Relaxed structures from a DFT study of interstitial Zn at the As core of the Frank partial of vacancy type in GaAs (F-43m)

They can include metastable forms and reference structures, such as a clean host or a free molecule. Learned potentials proposed many of the starting structures, and made any amorphous part.

The defect in the dipole's cell (As308Ga308Zn, charge +2), relaxed in r2SCAN:
617
Lattice="21.3215 -21.2769 -1.8854 20.0624 21.2769 1.9412 0 0 16.0337" pbc="T T T"
Ga 10.289 -3.593 -0.09
As 23.964 -11.877 0.043
As 16.998 -11.633 0.042
Ga 26.278 -11.043 0.021
Ga 19.342 -10.949 0.049
Ga 12.425 -10.384 0.041
As 26.289 -8.588 0.026
As 19.376 -8.499 0.04
As 12.432 -7.92 0.022
Ga 21.697 -7.756 0.039
Ga 28.536 -7.626 0.002
As 33.074 -7.474 0.028
Ga 14.81 -7.409 0.035
Ga 7.876 -6.631 0.028
As 21.709 -5.311 0.038
As 28.517 -5.219 0.019
As 14.844 -4.982 0.035
Ga 24.01 -4.547 0.032
As 7.927 -4.159 0.018
Ga 30.557 -3.889 0.031
As 35.281 -3.74 0.046
Ga 3.359 -2.968 0.014
As 24.108 -2.114 0.029
Ga 29.548 -1.704 0.035
Ga 26.371 -1.229 0.016
As 3.507 -0.482 0.02
As 37.706 -0.358 0.044
Ga 8.292 0.105 0.04
As 19.103 -18.345 0.087
Ga 21.487 -17.582 0.094
As 21.58 -15.119 0.066
Ga 23.933 -14.338 0.056
Ga 16.943 -14.099 0.061
Ga 35.277 -6.264 0.05
Ga 17.186 -4.345 0.052
Ga 37.639 -2.853 0.051
As 17.221 -1.923 0.05
Ga 19.548 -1.187 0.054
Ga 15.047 2.161 0.262
Ga 12.717 -0.786 0.38
Ga 10.93 3.37 0.585
As 12.715 1.625 1.012
Ga 9.512 7.385 1.746
As 9.586 9.899 1.804
As 7.362 6.118 1.915
As 14.091 7.663 1.937
Ga 11.69 11.313 1.911
As 21.048 17.561 1.949
Ga 27.465 -14.302 2.02
As 27.481 -11.807 2.019
As 13.544 -11.332 2.037
Ga 22.807 -11.042 2.046
Ga 29.716 -10.697 1.955
As 22.837 -8.586 2.042
As 15.928 -8.291 2.043
As 29.78 -8.22 1.999
Ga 25.145 -7.768 2.03
As 8.966 -7.571 2.036
Ga 18.271 -7.635 2.048
Ga 11.319 -6.984 2.026
Ga 31.894 -6.801 2.03
As 25.15 -5.318 2.035
As 18.304 -5.198 2.049
As 11.329 -4.505 2.004
Ga 20.617 -4.464 2.049
Ga 27.41 -4.394 2.018
As 31.892 -4.291 2.033
As 4.49 -3.855 2.022
Ga 6.874 -3.206 2.032
Ga 34.054 -2.94 2.042
As 20.7 -2.027 2.041
As 27.73 -1.963 2.024
Ga 23.008 -1.255 2.037
As 34.059 -0.312 2.035
Ga 4.77 0.292 2.029
Ga 38.949 0.452 2.043
Ga 31.87 0.99 2.027
Ga 25.32 1.952 2.037
As 4.971 2.795 2.027
As 32.155 3.473 2.018
Ga 34.539 4.029 2.016
As 25.308 4.359 2.027
Ga 27.654 4.928 2.02
Ga 20.845 5.31 2.043
As 34.651 6.516 1.999
As 27.732 7.361 2.001
As 20.862 7.746 2.006
Ga 30.11 7.865 1.998
Ga 23.179 8.485 2.002
Ga 16.349 8.59 1.985
As 30.126 10.323 1.984
As 23.199 10.927 1.981
As 16.314 11.029 1.954
Ga 25.541 11.609 1.981
Ga 18.624 11.869 1.966
As 25.573 14.057 1.967
As 18.642 14.323 1.951
Ga 20.984 15.102 1.958
As 22.676 -18.411 2.102
Ga 17.931 -17.488 2.086
As 25.123 -15.153 2.057
As 18.058 -15.008 2.069
Ga 20.417 -14.275 2.068
As 20.474 -11.812 2.055
Ga 15.901 -10.734 2.052
Ga 13.738 -4.192 2.056
Ga 16.177 -1.109 2.1
As 7.093 -0.701 2.06
As 23.017 1.173 2.054
As 16.293 1.295 2.129
Ga 18.562 2.101 2.084
Ga 7.383 3.553 2.062
As 18.548 4.529 2.074
As 13.836 -1.796 2.214
Ga 13.988 5.28 2.212
As 11.589 4.707 2.739
As 12.795 1.488 3.488
As 10.827 6.874 3.709
Ga 12.898 8.268 3.927
As 12.892 10.698 3.932
As 15.149 14.245 3.942
As 17.502 17.595 3.943
Ga 19.872 18.395 3.948
As 19.969 20.873 3.936
As 23.961 -11.876 4.049
Ga 26.275 -11.043 4.026
Ga 12.44 -10.407 4.035
As 26.285 -8.587 4.031
As 12.458 -7.956 4.007
Ga 28.525 -7.612 3.996
As 33.073 -7.477 4.038
Ga 7.86 -6.659 4.044
As 28.508 -5.209 4.018
Ga 24.015 -4.549 4.044
As 7.898 -4.189 4.048
Ga 30.554 -3.887 4.029
As 35.278 -3.741 4.044
Ga 3.342 -2.973 4.018
As 24.11 -2.115 4.049
Ga 29.544 -1.704 4.015
Ga 26.374 -1.234 4.04
As 3.471 -0.487 4.002
As 37.701 -0.357 4.042
Ga 1.14 0.393 3.994
As 30.53 0.495 4.037
Ga 35.353 0.512 4.027
As 35.614 3.043 4.023
Ga 3.743 3.648 4.001
As 28.735 4.114 4.045
Ga 31.124 4.476 4.034
Ga 24.237 5.194 4.049
As 31.212 6.934 4.009
Ga 33.574 7.483 4.001
As 24.285 7.622 4.005
As 17.448 7.782 4.006
Ga 26.624 8.276 3.985
Ga 19.752 8.591 4.009
As 26.648 10.709 3.979
As 19.754 11.034 3.978
Ga 29.022 11.246 3.987
Ga 15.136 11.771 3.955
Ga 22.083 11.793 3.982
As 22.117 14.246 3.967
Ga 24.471 14.953 3.973
Ga 17.47 15.127 3.953
As 19.1 -18.343 4.094
Ga 21.484 -17.579 4.101
As 21.579 -15.117 4.074
Ga 23.932 -14.337 4.063
Ga 16.943 -14.106 4.074
As 16.999 -11.64 4.065
Ga 19.344 -10.952 4.061
As 19.38 -8.502 4.057
Ga 21.701 -7.758 4.051
Ga 14.83 -7.423 4.061
Ga 35.275 -6.266 4.054
As 21.713 -5.312 4.056
As 14.872 -4.999 4.063
Ga 17.213 -4.355 4.062
Ga 10.27 -3.685 4.104
Ga 37.635 -2.853 4.056
As 17.331 -1.934 4.066
Ga 19.627 -1.179 4.058
Ga 12.676 -0.854 4.106
Ga 8.218 0.063 4.142
As 26.395 1.147 4.06
As 19.608 1.254 4.098
Ga 21.9 2.019 4.056
Ga 15.127 2.115 4.066
As 8.553 2.569 4.116
As 15.192 4.502 4.145
As 21.929 4.452 4.051
Ga 17.464 5.357 4.085
Ga 11.024 2.971 4.382
As 10.327 -1.265 4.765
Ga 28.613 1.824 4.804
Ga 9.512 7.334 5.816
As 9.596 9.866 5.824
Ga 29.7 -10.658 5.941
As 7.325 6.141 5.909
Ga 11.686 11.308 5.93
Ga 27.465 -14.297 6.049
As 27.479 -11.799 6.027
As 29.771 -8.187 5.99
Ga 25.149 -7.768 6.041
As 8.974 -7.586 6.046
Ga 11.36 -7.115 6.032
Ga 31.89 -6.778 6.029
As 25.154 -5.318 6.047
As 11.415 -4.686 6.015
Ga 27.415 -4.395 6.029
As 31.888 -4.27 6.037
Ga 13.765 -4.092 6.045
As 4.46 -3.858 6.029
Ga 6.828 -3.193 6.049
Ga 34.07 -2.949 6.048
As 27.747 -1.965 6.037
As 13.935 -1.667 5.976
As 34.125 -0.339 6.043
Ga 4.646 0.327 6.022
Ga 38.938 0.453 6.049
Ga 31.933 0.87 6.035
As 4.935 2.813 6.013
As 32.153 3.409 6.026
Ga 34.526 4.019 6.025
As 25.343 4.339 6.04
Ga 27.675 5.058 6.028
As 34.65 6.507 6.009
As 13.985 7.489 5.967
As 27.716 7.454 6.01
As 20.871 7.736 6.006
Ga 30.111 7.878 6.008
Ga 16.255 8.509 5.998
Ga 23.185 8.481 6.006
As 30.135 10.33 5.994
As 23.195 10.92 5.988
As 16.28 10.969 5.966
Ga 25.54 11.578 5.99
Ga 18.596 11.838 5.977
As 25.562 14.03 5.979
As 18.624 14.299 5.961
Ga 20.968 15.088 5.967
As 21.033 17.551 5.956
As 22.674 -18.406 6.111
Ga 17.934 -17.489 6.098
As 25.12 -15.143 6.072
As 18.06 -15.009 6.082
Ga 20.419 -14.275 6.079
As 20.477 -11.812 6.067
As 13.545 -11.329 6.051
Ga 22.81 -11.043 6.057
Ga 15.9 -10.728 6.074
As 22.84 -8.586 6.055
As 15.929 -8.279 6.078
Ga 18.273 -7.633 6.066
As 18.301 -5.196 6.076
Ga 20.614 -4.463 6.066
As 20.699 -2.027 6.078
Ga 23.003 -1.26 6.062
Ga 16.264 -1.058 6.057
As 6.907 -0.657 6.078
As 22.935 1.168 6.081
As 16.153 1.347 6.133
Ga 25.219 1.911 6.057
Ga 18.467 2.104 6.087
Ga 7.342 3.6 6.057
As 18.536 4.531 6.099
Ga 20.835 5.298 6.059
Ga 14.006 5.045 6.191
As 12.036 3.472 6.612
As 10.379 -1.227 7.291
Ga 28.617 1.829 7.276
Ga 12.757 -0.662 7.785
Ga 10.271 -3.654 7.912
As 10.685 6.869 7.86
As 12.874 10.655 7.939
As 15.14 14.238 7.949
As 17.496 17.594 7.95
As 19.961 20.876 7.942
Ga 26.277 -11.04 8.04
As 26.289 -8.585 8.043
As 12.464 -7.973 8.05
Ga 28.531 -7.613 8.011
As 33.068 -7.449 8.04
Ga 7.867 -6.648 8.045
As 28.512 -5.208 8.03
As 7.906 -4.175 8.034
Ga 30.556 -3.884 8.043
Ga 3.336 -2.962 8.03
Ga 29.547 -1.701 8.046
Ga 26.377 -1.233 8.043
As 3.438 -0.474 8.024
Ga 8.311 0.158 7.966
Ga 1.119 0.399 8.013
As 30.535 0.496 8.036
As 26.406 1.148 8.041
As 35.616 3.044 8.032
Ga 3.742 3.661 8.01
As 28.738 4.122 8.015
Ga 31.127 4.478 8.016
Ga 24.23 5.188 8.029
As 31.215 6.935 8.011
Ga 33.577 7.485 8.009
As 24.278 7.617 8.016
As 17.465 7.789 7.995
Ga 12.839 8.199 7.961
Ga 26.619 8.268 8.031
Ga 19.764 8.592 7.998
As 26.643 10.7 8.005
As 19.757 11.034 7.982
Ga 29.016 11.236 7.999
Ga 15.115 11.756 7.961
Ga 22.084 11.792 7.988
As 22.111 14.244 7.974
Ga 24.462 14.949 7.977
Ga 17.462 15.124 7.96
Ga 19.866 18.397 7.956
As 19.104 -18.344 8.106
Ga 21.489 -17.579 8.114
As 21.58 -15.117 8.087
Ga 23.932 -14.336 8.08
Ga 16.946 -14.101 8.087
As 23.964 -11.875 8.062
As 17.003 -11.634 8.08
Ga 19.347 -10.948 8.074
Ga 12.443 -10.422 8.063
As 19.382 -8.497 8.073
Ga 21.703 -7.756 8.063
Ga 14.814 -7.354 8.073
Ga 35.275 -6.255 8.063
As 21.714 -5.31 8.071
As 14.839 -4.903 8.089
Ga 24.016 -4.548 8.056
Ga 17.195 -4.321 8.074
As 35.279 -3.734 8.061
Ga 37.637 -2.849 8.066
As 24.112 -2.114 8.068
As 17.285 -1.898 8.089
Ga 19.59 -1.166 8.084
As 37.706 -0.355 8.063
Ga 35.357 0.513 8.057
As 19.533 1.267 8.119
Ga 21.846 2.018 8.092
As 8.528 2.824 8.103
As 21.919 4.45 8.067
Ga 17.447 5.37 8.114
Ga 15.065 2.107 8.2
As 15.184 4.506 8.215
As 12.68 1.718 8.315
Ga 10.544 4.417 8.312
Ga 9.439 7.604 9.799
As 13.703 -1.47 9.932
As 9.521 10.05 9.879
Ga 11.682 11.348 9.923
Ga 29.663 -10.599 10.011
As 29.756 -8.147 10.036
Ga 11.341 -7.008 10.016
Ga 31.891 -6.774 10.047
As 11.346 -4.545 9.958
Ga 27.416 -4.396 10.042
Ga 13.679 -3.933 10.049
As 4.487 -3.839 10.029
Ga 6.864 -3.155 10.029
Ga 16.087 -1.041 10.036
As 7.027 -0.623 9.981
Ga 4.722 0.325 9.99
Ga 31.874 0.991 10.045
As 4.928 2.825 10.036
As 32.158 3.473 10.035
Ga 34.542 4.029 10.035
As 25.306 4.356 10.049
Ga 27.652 4.926 10.04
As 7.339 6.209 9.96
As 34.654 6.516 10.02
As 27.731 7.359 10.02
As 14.114 7.643 9.952
As 20.859 7.74 10.014
Ga 30.11 7.861 10.018
Ga 23.175 8.479 10.015
Ga 16.361 8.59 9.995
As 30.132 10.318 10.004
As 23.194 10.92 9.995
As 16.314 11.026 9.969
Ga 25.535 11.6 9.997
Ga 18.624 11.867 9.983
As 25.565 14.047 9.983
As 18.637 14.32 9.968
Ga 20.977 15.101 9.976
As 21.032 17.56 9.965
As 22.68 -18.408 10.127
Ga 17.936 -17.492 10.108
As 25.115 -15.147 10.092
As 18.062 -15.013 10.091
Ga 20.42 -14.277 10.091
Ga 27.448 -14.284 10.069
As 20.478 -11.815 10.077
As 27.467 -11.785 10.056
As 13.549 -11.333 10.07
Ga 22.811 -11.045 10.068
Ga 15.896 -10.706 10.078
As 22.842 -8.588 10.065
As 15.92 -8.247 10.077
Ga 25.15 -7.77 10.053
As 8.975 -7.562 10.051
Ga 18.268 -7.613 10.073
As 25.156 -5.32 10.057
As 18.287 -5.173 10.084
Ga 20.605 -4.452 10.074
As 31.888 -4.271 10.05
Ga 34.056 -2.931 10.058
As 20.679 -2.014 10.093
As 27.738 -1.965 10.051
Ga 22.992 -1.253 10.074
As 34.065 -0.307 10.053
Ga 38.948 0.454 10.066
As 22.993 1.175 10.075
Ga 25.304 1.949 10.055
Ga 18.427 2.107 10.142
Ga 7.311 3.647 10.074
As 18.525 4.531 10.118
Ga 20.828 5.304 10.075
As 16.114 1.351 10.241
Ga 13.988 5.259 10.201
As 11.557 4.767 10.631
Zn 12.251 0.245 10.851
As 10.3 -1.117 11.529
As 10.856 6.944 11.657
Ga 10.269 -3.571 11.931
Ga 12.93 8.316 11.92
As 12.899 10.736 11.932
As 12.447 -7.925 12.03
Ga 28.516 -7.591 12.044
As 7.911 -4.141 12.042
Ga 3.357 -2.956 12.033
Ga 29.55 -1.701 12.036
As 3.506 -0.471 12.019
Ga 8.22 0.084 12.042
Ga 1.163 0.394 12.019
Ga 35.357 0.513 12.05
As 35.617 3.044 12.044
Ga 3.744 3.655 12.036
As 31.216 6.937 12.028
Ga 33.579 7.482 12.026
As 24.281 7.621 12.022
As 17.459 7.772 12.014
Ga 26.622 8.277 12.003
Ga 19.76 8.582 12.018
As 26.65 10.711 11.995
As 19.757 11.031 11.992
Ga 29.024 11.253 12.003
Ga 15.146 11.792 11.966
Ga 22.086 11.794 11.996
As 15.153 14.261 11.956
As 22.121 14.25 11.982
Ga 24.473 14.964 11.985
Ga 17.474 15.137 11.969
As 17.503 17.603 11.959
Ga 19.871 18.403 11.968
As 19.967 20.879 11.965
As 19.106 -18.346 12.117
Ga 21.491 -17.585 12.127
As 21.578 -15.122 12.099
Ga 23.928 -14.34 12.094
Ga 16.942 -14.104 12.09
As 23.958 -11.878 12.076
As 17 -11.637 12.075
Ga 26.266 -11.039 12.061
Ga 19.344 -10.948 12.078
Ga 12.442 -10.383 12.059
As 26.283 -8.584 12.06
As 19.378 -8.497 12.073
Ga 21.701 -7.756 12.068
As 33.073 -7.454 12.05
Ga 14.795 -7.308 12.059
Ga 7.872 -6.62 12.051
Ga 35.279 -6.254 12.069
As 21.711 -5.311 12.071
As 28.506 -5.194 12.054
As 14.793 -4.844 12.067
Ga 24.014 -4.549 12.063
Ga 17.161 -4.304 12.079
Ga 30.559 -3.884 12.058
As 35.281 -3.733 12.061
Ga 37.639 -2.848 12.075
As 24.108 -2.116 12.072
As 17.184 -1.88 12.069
Ga 19.519 -1.169 12.082
Ga 26.374 -1.236 12.062
As 37.707 -0.354 12.067
As 30.535 0.497 12.053
As 26.402 1.145 12.067
As 19.551 1.263 12.121
Ga 21.859 2.017 12.072
As 8.476 2.638 12.098
As 28.739 4.117 12.061
As 21.92 4.45 12.075
Ga 31.127 4.478 12.052
Ga 24.231 5.192 12.069
Ga 17.385 5.337 12.114
As 15.076 4.492 12.207
Ga 14.917 2.096 12.286
Ga 10.834 3.348 12.482
Ga 28.617 1.827 12.816
As 12.509 1.634 12.859
Ga 11.566 -0.61 13.533
Ga 9.534 7.403 13.757
As 9.584 9.921 13.827
As 7.367 6.148 13.935
As 14.102 7.653 13.949
Ga 11.685 11.338 13.928
Ga 29.708 -10.677 13.971
As 29.777 -8.204 14.022
Ga 11.337 -7.013 14.025
As 11.354 -4.559 13.961
As 4.484 -3.848 14.04
Ga 4.728 0.309 14.041
As 32.155 3.409 14.044
Ga 34.527 4.02 14.046
Ga 27.679 5.063 14.044
As 34.65 6.509 14.032
As 27.718 7.46 14.027
As 20.869 7.739 14.027
Ga 30.114 7.887 14.024
Ga 23.185 8.486 14.024
Ga 16.352 8.592 14.007
As 30.138 10.342 14.011
As 23.2 10.927 14.004
As 16.318 11.031 13.978
Ga 25.546 11.593 14.004
Ga 18.628 11.872 13.992
As 25.574 14.048 13.99
As 18.643 14.326 13.976
Ga 20.985 15.106 13.983
As 21.048 17.566 13.972
As 22.691 -18.412 14.137
Ga 17.932 -17.492 14.114
As 25.134 -15.156 14.092
As 18.058 -15.012 14.096
Ga 20.415 -14.277 14.097
Ga 27.482 -14.313 14.059
As 20.474 -11.814 14.082
As 27.484 -11.811 14.051
As 13.538 -11.313 14.073
Ga 22.805 -11.042 14.077
Ga 15.892 -10.711 14.068
As 22.839 -8.586 14.072
As 15.911 -8.258 14.05
Ga 25.145 -7.765 14.063
As 8.971 -7.561 14.056
Ga 18.259 -7.622 14.072
Ga 31.893 -6.788 14.055
As 25.155 -5.317 14.065
As 18.279 -5.185 14.07
Ga 20.596 -4.462 14.071
Ga 27.413 -4.388 14.06
As 31.892 -4.278 14.062
Ga 13.706 -4.012 14.125
Ga 6.856 -3.173 14.057
Ga 34.072 -2.952 14.069
As 20.653 -2.026 14.074
As 27.752 -1.96 14.06
Ga 22.97 -1.261 14.068
Ga 16.088 -1.045 14.093
As 7.012 -0.661 14.071
As 34.125 -0.341 14.061
Ga 38.954 0.451 14.073
Ga 31.934 0.87 14.054
As 22.944 1.166 14.072
Ga 25.227 1.911 14.059
Ga 18.45 2.104 14.138
As 4.96 2.808 14.05
Ga 7.366 3.596 14.08
As 25.348 4.34 14.053
As 18.506 4.532 14.116
Ga 20.815 5.3 14.075
As 16.125 1.353 14.242
Ga 13.957 5.263 14.219
As 13.714 -1.583 14.286
As 11.555 4.69 14.652
Ga 28.618 1.828 15.288
As 10.427 -1.128 15.695
As 10.866 6.88 15.705
Ga 12.924 8.301 15.928
As 12.896 10.725 15.941
Ga 1.166 0.391 16.039
Ga 3.763 3.644 16.04
As 28.739 4.122 16.03
Ga 31.128 4.48 16.031
Ga 24.235 5.194 16.039
As 31.214 6.939 16.026
Ga 33.573 7.496 16.028
As 24.28 7.623 16.033
As 17.47 7.793 16.023
Ga 26.621 8.278 16.047
Ga 19.769 8.594 16.025
As 26.647 10.712 16.02
As 19.763 11.039 16
Ga 29.019 11.256 16.012
Ga 15.143 11.79 15.974
Ga 22.09 11.798 16.006
As 15.152 14.262 15.965
As 22.122 14.251 15.99
Ga 24.473 14.96 15.991
Ga 17.476 15.138 15.977
As 17.507 17.605 15.968
Ga 19.881 18.403 15.975
As 19.988 20.879 15.969
As 30.533 0.495 16.052
Ga 35.356 0.51 16.074
As 19.601 1.247 16.104
As 26.406 1.151 16.05
Ga 21.895 2.015 16.091
As 8.559 2.633 16.132
As 35.615 3.041 16.05
As 21.926 4.449 16.071
Ga 17.414 5.366 16.125
As 15.113 4.55 16.215
